Calculated properties

hydrogenated amorphous silicon carbonitride (SiCN:H) with 39% H (modelled as Si36N22C28H54), one H2O molecule, at one cell's lowest site, centred 2.33 Å from the nearest atom of the undisturbed glass, closest contact H to N 1.98 Å / rev-vdW-DF2 on r2SCAN+rVV10 geometries (remark: not checked against measurements; the glass is a bond-switching model; for the intact gas, which may also react with the glass) / gas insertion energy E_ins (w.r.t. the free gas, negative for binding) -0.54 eV
Mo interstitial in a-SiO2, q = +3, midgap Fermi level, mean over the most stable site in each supercell / HSE06 on r2SCAN geometries (remark: not checked against measurements; a learned potential made the glass) / E_sol (ref. free Mo atom) 1.97 eV
non-crystalline AlN, one H2 molecule, lowest-energy site in one cell, centered 1.98 Å from the nearest atom of the pristine glass, shortest contact H–Al 1.95 Å / rev-vdW-DF2 on r2SCAN+rVV10 geometries (remark: not checked against measurements; a learned potential made the glass; for the intact gas, which may also react with the glass) / gas insertion energy E_ins (w.r.t. the free gas, negative for binding) 0.69 eV
hydrogenated amorphous silicon carbonitride (SiCN:H) with 21% H (modelled as Si46N32C26H28), one triplet O2 molecule, at one cell's lowest site, centred 2.15 Å from the nearest atom of the undisturbed glass, closest contact O to H 2.10 Å / r2SCAN+rVV10 (remark: not checked against measurements; the glass is a bond-switching model; the search can miss sites where the gas takes an electron or reacts; for the intact gas, which may also react with the glass) / gas insertion energy E_ins (w.r.t. the free gas, negative for binding) -0.08 eV / solution-energy zero-point correction ΔE_ZPE 0.03 eV